- hydroxylated α-cristobalite SiO2(101) (single silanols, 4.9 OH/nm²), band of the O-H stretch of OH bonded to Ga and Si (one mode per cell) at the reacting site after the step Ga-O-H* + HfCl4 → Ga-O-HfCl3* + HCl (earlier: GaMe3 binds at O-H and loses Me as CH4, then H2O replaces the grafted group's Me with OH, releasing CH4 (twice)), 1.6 nm² per periodic cell: PBEsol (remark: not checked against measurements; another conformer than in r2SCAN+rVV10; the product may have lower forms; rough, from few k-points) sum of the two in-plane components of the infrared intensity per cell 160 km/mol